With SCAN+rVV10, we obtain for yttrium iron carbide (YFe2C6) (P-31m) (remark: doubtful: the cell's symmetry or starting geometry may have kept it from a lower structure) a mean density of states in a window of roughly ±0.2 eV centred on E_F of 0.433 states/eV per atom. With r²SCAN, we obtain for the Zr-Mn-In compound ZrMn4In (F-43m) (spins parallel) a mean density of states in a window of roughly ±0.2 eV centred on E_F of 0.501 states/eV per atom, a spin polarisation near the Fermi level of 25.01 % and a largest local magnetic moment (spin contribution) of 3.614 μB.